Crystal; Case; Functional; Remark; Result
amorphous Si3N4 with 4.3 × 10¹⁴ F/cm² and 4.3 × 10¹⁴ NH/cm²; etch step (*N)3SiF + H(g) → (*N)2SiF• + *NH (H• breaking the Si-N back bond, from the N side), r(Si–F) 1.58 Å, r(Si–N) 1.73, 1.77 and 1.80 Å in the initial state, scission of the 1.73 Å bond, 1.16 nm² cell; r2SCAN+rVV10; "one patch of a glass that a learned potential made; one site of one small amorphous model; the surface is metastable, as it has a lower form"; ΔE_ZPE of adsorption into the pre-reaction state 0.1 eV
H-Si(110) surface with each top Si atom singly terminated; etch step (*Si)(*SiH)2SiH + H2O2(g) → (*Si)(*SiH)2Si(OH) + H2O(g) (H2O2 replacing H), supercell cross-section 1.25 nm²; r2SCAN+rVV10; -; "ΔE_ZPE of adsorption into the pre-reaction state 0.03 eV; ZPE(separated products) − ZPE(separated reactants) 0.02 eV"